Computed values

| formula | system | method | remark | result |
|---|---|---|---|---|
| surface-hydroxylated m-HfO2(-111) (2.3 OH_t and 2.3 OH_br per nm²) | C atom (bonded to 3 H and C; one of 2 alike) of intact adsorbed SiH3(NEt2), 0.76 nm⁻² coverage | r²SCAN ΔSCF on r²SCAN+rVV10 geometries | its lab check passed, but had no case like this | binding energy E_b of the carbon 1s level with respect to the vacuum level of the surface without adsorbates (calibrated to one measured line) 289.51 eV |
| indium zinc oxide (amorphous, 1 In per 2 Zn) | In atom (bonded to 5 O at 2.07 to 2.25 Å), undefected host, quenched structure no. 6 | HSE06 on r²SCAN geometries | such values missed their lab check, which had only other elements; a learned potential made the glass | quadrupole coupling constant C_Q of ¹¹⁵In -250 MHz |